Computed values

SCAN predicts that AsTaO4 (space group Cmmm, #65) (initial space group P-1) (remark: doubtful: it includes the strain energy of another functional's geometry) has an energy per atom referenced to the Cmmm structure of -0.16 meV per atom.

PBE+D3(BJ) predicts that alpha-quartz SiO2 (remark: doubtful: it includes the strain energy of another functional's geometry) has an energy per atom referenced to the C2221 structure of -49.69 meV per atom.

LAK predicts that BaHg2PAs (space group P4mm, #99) has a DOS within ~0.2 eV of E_F of 0.090 states/eV per atom.

GGA-PBE gives TiVO4 (space group I-4m2) (remark: doubtful: it includes the strain energy of another functional's geometry) a formation energy per atom of -2.62 eV/atom.

r2SCAN meta-GGA predicts that ordered Sn0.5Ge2.5V2 (space group I-4, #82) (in the SnSi4Ge5 lattice) has a DOS within ~0.2 eV of E_F of 0.617 states/eV per atom.

rev-vdW-DF2 predicts that ordered Sb2Se0.5Te2.5 (space group Cm, #8) (at p = 2 GPa) has a cell volume per atom of 29.8 Å^3/atom.

SCAN predicts that Ti2Ru3RhAl2 (space group P4/mmm, #123) (-2% biaxial strain parallel to (001)) has a DOS within ~0.2 eV of E_F of 0.273 states/eV per atom.

GGA-PBEsol gives CdAgCu (space group Imma) (+2% biaxial strain in the (010) plane) a cell volume per atom of 16.6 Å^3/atom.